Computed values

| compound | space group | functional | magnitude of CQ(Au) [MHz] | Au NQR frequency ν_NQR (highest line) [MHz] |
|---|---|---|---|---|
| hexagonal Y3Mg3CuAuGa | P-6 | r2SCAN meta-GGA | 322 | 161 |